Formula & Case & Method & Remark & Result \\
\hline
atomic Si adsorbed on Ni/Si-terminated NiSi(010) (axes b < a < c) & - & rev-vdW-DF2 & - & shortest bond from adsorbate Si to surface Ni 2.26 Å; shortest bond from adsorbate Si to surface Si 2.34 Å \\
adsorbed SiH$_3$SiH$_2$SiH$_2$ on the Ni-terminated (100) surface of δ-Ni$_2$Si (axis convention b < a < c) & - & rev-vdW-DF2 & an adsorbate has partly split & shortest bond from adsorbate Si to surface Ni 2.25 Å; shortest bond from adsorbate Si to surface Si 2.77 Å; shortest bond from adsorbate H to surface Ni 1.54 Å; longest Si-H bond length within the adsorbate 1.80 Å; longest Si-Si bond length within the adsorbate 2.93 Å \\
SiH$_3$SiH adsorbed on the Si-terminated NiSi$_2$(111) surface & - & rev-vdW-DF2 & - & shortest bond from adsorbate Si to surface Ni 2.38 Å; shortest bond from adsorbate Si to surface Si 2.46 Å; longest Si-H bond length within the adsorbate 1.51 Å; Si-Si bond length within the adsorbate 2.34 Å \\
SiCl$_2$ on the bare NiAl(110) surface & non-dissociative adsorption, θ = 1.08 nm⁻² & vdW-DF2 & - & shortest bond from adsorbate Si to surface Ni 2.31 Å \\